At the HSEsol level, a neutral barium vacancy (8-fold site) in Ba5Au2Ga (space group I4/mcm) (32 atoms/cell) shows a near-Fermi-level density of states (DOS, window half-width ≈ 0.4 eV) of 0.802 states/eV per atom.

According to rev-vdW-DF2, Bi2Sb4Se9 (space group P-1) has an energy relative to the composition-weighted average of Bi2Se3 and Sb2Se3 in their R-3m forms of -0.269 meV per atom.

According to PBEsol, a neutral Rh vacancy (site 1 of 2) in Rh3PtTe8 (space group C2/m) (36-atom cell, from the pure elements) (remark: doubtful: the cell, or its vacuum, may be too small for this result) has an energy of formation of 1.81 eV.

At the LDA level, a Ga3Bi(0001) slab (space group P63/mmc) (t_film = 4.6 Å) (remark: doubtful) shows an E_vac − E_F of 4.56 eV.

At the SCAN+rVV10 level, a SrMgSn(100) slab (space group Pnma) (t_film = 16.2 Å) shows an E_vac − E_F of 4.21 eV.

According to r2SCAN, a neutral indium vacancy (next to 4 P) in In4NP3 (space group Amm2) (32-atom supercell, referenced to the pure elements) has an energy of formation of 2.10 eV.

At the PBEsol level, a neutral lead vacancy in Pb2FeNbO6 (space group Amm2) (30 atoms/cell) (remark: not the ground state; doubtful) shows a net μ_spin per cell of 11.86 Bohr magnetons.

According to SevenNet-l3i5 (machine-learned potential), V4Mo5 (space group C2/m) has a bulk modulus of 239 GPa.

At the r2SCAN level, a neutral rhodium-on-tin antisite defect (4-fold site) in SrRh2Sn2 (space group P4/nmm) (30 atoms/cell) shows an average displacement of first-nearest-neighbor atoms away from the defect site of -0.026 Å and a maximum host-atom displacement of 0.120 Å.

According to PBEsol+SOC, the (100) surface of SrAgVTe3 (space group P21/m) (7.6 Å film) has a near-Fermi-level density of states (DOS, window half-width ≈ 0.2 eV) of 0.631 states/eV per atom, a max. atomic spin moment m_s of 2.108 Bohr magnetons and a highest atom-resolved orbital moment m_L in absolute value of 0.032 Bohr magnetons.

According to HSE06, Cr2Ga2Se3S3 (space group Cm) has a net magnetization of 0.60 μ_B/atom.

According to EV93, the (010) surface of La3Pt3Ge (space group P-1) (10.9 Å film) has a near-Fermi-level density of states (DOS, window half-width ≈ 0.2 eV) of 0.800 states/eV per atom.

At the r2SCAN level, Ir substituting for Cd in stannite Cu2CdSiTe4 (space group I-42m) (1 in 4) shows a unit-cell edge length a of 6.130 Å, a length of lattice vector c of 11.69 Å, an average distance from the dopant site to its 4 nearest neighbors of 2.570 Å and a lattice volume change on a per-atom basis of -1.997 %.

At the PET-OMat-S (machine-learned potential) level, TaNbCrFe (space group P4mm) (remark: without LO-TO splitting) shows a highest phonon wavenumber at q = 0 (without LO–TO splitting) of 280 cm^-1.

According to r2SCAN, zinc on the indium site (site 2 of 4) in ordered BaIn2.5Ga1.5 (space group C222) (1-in-15 replacement) has a near-Fermi-level density of states (DOS, window half-width ≈ 0.4 eV) of 0.272 states/eV per atom.

According to LDA, a neutral Si-on-C antisite in Ti4SiC2Sb (space group P-6m2) (32-atom cell) has a near-Fermi-level density of states (DOS, window half-width ≈ 0.4 eV) of 0.521 states/eV per atom.

At the HSE06 level, a GaSiO3(11-20) slab (space group P-31m) (t_film = 7.0 Å) shows an average nearest-neighbor distance ⟨d_NN⟩ of 1.744 Å, a height difference between the highest and lowest nuclei in the film of 6.399 Å and a separation of the closest pair of atoms of 1.629 Å.

According to rVV10, HfTiSe3Te (space group P21/m) has a near-Fermi-level density of states (DOS, window half-width ≈ 0.4 eV) of 0.416 states/eV per atom.

According to r2SCAN, BaVNiAs2 (space group I-4m2) has a near-Fermi-level density of states (DOS, window half-width ≈ 0.4 eV) of 0.501 states/eV per atom, a spin polarization near E_F of 41.72 % and a max. atomic spin moment m_s of 1.564 Bohr magnetons.

At the r2SCAN level, ScIr2Ga4 (space group R-3m) shows a unit-cell edge length a of 4.319 Å, a length of lattice vector c of 20.82 Å, a mass per unit volume of 10.49 g/cc, an average nearest-neighbor distance ⟨d_NN⟩ of 2.558 Å and a separation of the closest pair of atoms of 2.517 Å.

According to HSE06+D3(BJ), ordered TiS0.5Te1.5 (space group Pm) has a near-Fermi-level density of states (DOS, window half-width ≈ 0.4 eV) of 0.267 states/eV per atom.

At the HISS level, a Ga2Al3O8(100) slab (space group C2/m) (t_film = 4.5 Å) shows a calculated bandgap of 0.00 eV.

According to HSE12s, a Sr3Cu2Ge3(001) slab (space group Cmcm) (t_film = 7.9 Å) has an E_vac − E_F of 3.57 eV.

According to r2SCAN, Cd6Hg2PS7 (space group Imm2) (two widely spaced dopants) has a unit-cell edge length a of 8.274 Å, a cell length b of 8.174 Å, a length of lattice vector c of 24.11 Å and a shortest P···P pair distance d_min of 7.197 Å.

At the PBEsol level, a neutral strontium-on-zinc antisite defect (4-fold site) in Sr2Zn3SnGe4 (space group P-4m2) (30-atom supercell, referenced to the pure elements) shows an energy of formation of 0.13 eV.

According to vdW-DF-cx, a neutral silver interstitial in Sr2Ag4In3Al (space group P-4m2) (30 atoms/cell) has a near-Fermi-level density of states (DOS, window half-width ≈ 0.4 eV) of 0.466 states/eV per atom.

According to PBEsol, a neutral In vacancy in Y3AgIn3Ge2 (space group P31m) (27-atom cell, from the pure elements) has an energy of formation of 0.96 eV.

At the TM level, chromium on the manganese site in TaMn4Rh (space group F-43m) (1-in-16 replacement) (remark: doubtful: it includes the strain energy of another functional's geometry) shows a substitution energy E_sub of 0.13 eV.

According to optB88-vdW, hafnium on the titanium site in Ti2GaN (space group P63/mmc) (1-in-16 replacement) has a near-Fermi-level density of states (DOS, window half-width ≈ 0.4 eV) of 0.444 states/eV per atom.

At the rVV10 level, a Ba5Ga(110) slab (space group P4/mmm) (t_film = 8.8 Å) shows an E_vac − E_F of 2.69 eV.

According to PBEsol, Sc3Ga5N8 (space group I-4m2) has an ε(0) of 11.9.

According to r2SCAN-L, a K2CdCl4(100) slab (space group C2/m) (t_film = 17.2 Å) has an electron affinity of 2.08 eV.